Ta4TiPt3 (Cmmm)
functional: PBEsol
formation energy: -0.52 eV per atom

Co$_{5}$Cu$_{3}$Ni$_{4}$ (Cm)
functional: PBEsol
formation energy: 0.07 eV per atom

Nb$_{3}$Si$_{2}$ (P4/mbm)
functional: HSE06
remark: doubtful: it includes the strain energy of another functional's geometry
formation energy: -0.78 eV per atom

Al$_{3}$GaO$_{12}$Y$_{4}$ (P$\bar{1}$)
functional: SCAN
remark: doubtful: it includes the strain energy of another functional's geometry
formation energy: -3.58 eV per atom

CCo$_{4}$Ga$_{2}$Mn$_{2}$ (I4/mmm)
functional: PET-OMat-S (machine-learned potential)
formation energy: -0.18 eV per atom

Cd$_{2}$Ge$_{2}$Sr (I4/mmm)
functional: rev-vdW-DF2
remark: doubtful: it includes the strain energy of another functional's geometry
formation energy: -0.32 eV per atom

As$_{2}$CaCo$_{4}$ (P4$_{2}$/mnm)
functional: PBEsol
formation energy: -0.43 eV per atom

Hg$_{5}$SeTe$_{4}$ (Cm)
functional: PBEsol
remark: doubtful: it relaxed to a cell whose proportions differ from the given one's by over 8%
formation energy: -0.15 eV per atom

Hf$_{2}$Se$_{2}$Te$_{4}$Ti (C2/m)
functional: r2SCAN
remark: doubtful: it includes the strain energy of another functional's geometry
formation energy: -1.10 eV per atom

AlCu$_{2}$In$_{3}$ (Fmm2)
functional: r2SCAN
formation energy: 0.00 eV per atom

SrAsH (P21/m)
functional: HSE06
formation energy: -0.81 eV per atom

Ni$_{2}$Se$_{3}$ (R$\bar{3}$)
functional: mBEEF
remark: doubtful: it includes the strain energy of another functional's geometry
formation energy: -0.21 eV per atom

Cd2Ge2As3P (C2)
functional: LDA
formation energy: -0.06 eV per atom

La3Pt4Ge2 (C2/m)
functional: BLYP
remark: doubtful: it includes the strain energy of another functional's geometry
formation energy: -1.09 eV per atom

La2Y2Al3Ga (P-4m2)
functional: HSE06
remark: doubtful: it includes the strain energy of another functional's geometry
formation energy: -0.52 eV per atom

CuGaLaNi (R3m)
functional: PBEsol
formation energy: -0.42 eV per atom

C$_{4}$Fe$_{2}$LuMn$_{2}$Sc (C2)
functional: HSE06
formation energy: 0.29 eV per atom

Cu$_{2}$RhSc (I4/mmm)
functional: r2SCAN-L
remark: doubtful: it includes the strain energy of another functional's geometry
formation energy: -0.44 eV per atom

Au$_{3}$CuIn$_{2}$Sn$_{6}$ (P$\bar{3}$m1)
functional: rev-vdW-DF2
remark: doubtful: it includes the strain energy of another functional's geometry
formation energy: 0.00 eV per atom

InTeZr (I4/mmm)
functional: GAM
remark: doubtful: it includes the strain energy of another functional's geometry
formation energy: -0.15 eV per atom

Rb4Li4SeSTe2 (I4mm)
functional: vdW-DF-cx
formation energy: -1.17 eV per atom

CaMg$_{2}$Y$_{3}$ (P4/mmm)
functional: HSE06
remark: doubtful: it includes the strain energy of another functional's geometry
formation energy: -0.05 eV per atom

O$_{8}$PSr$_{3}$V (R3m)
functional: optB88-vdW
remark: doubtful: it includes the strain energy of another functional's geometry
formation energy: -3.22 eV per atom

AsSSc$_{2}$ (R$\bar{3}$m)
functional: SevenNet-0 (machine-learned potential)
formation energy: -1.65 eV per atom

Al$_{2}$InZn$_{2}$ (I4/mmm)
functional: LDA
remark: doubtful: it includes the strain energy of another functional's geometry
formation energy: 0.06 eV per atom

GaKPo$_{2}$ (I4/mcm)
functional: HSE06
formation energy: -0.65 eV per atom

Nb8Ru (I4/mmm)
functional: PET-OMat-S (machine-learned potential)
formation energy: -0.11 eV per atom

NiO$_{4}$V (C2/m)
functional: r2SCAN
formation energy: -1.86 eV per atom

Cu$_{2}$PdSc$_{3}$Zn$_{3}$ (P$\bar{6}$2m)
functional: r2SCAN
remark: doubtful: it includes the strain energy of another functional's geometry
formation energy: -0.44 eV per atom

InPoRb (Cmcm)
functional: r2SCAN
formation energy: -0.72 eV per atom

Hg$_{3}$Te$_{5}$Zn$_{2}$ (R3m)
functional: HSE06
formation energy: -0.40 eV per atom

AgAuCu$_{2}$F$_{12}$ (C2)
functional: vdW-DF2
remark: doubtful: it includes the strain energy of another functional's geometry
formation energy: -1.35 eV per atom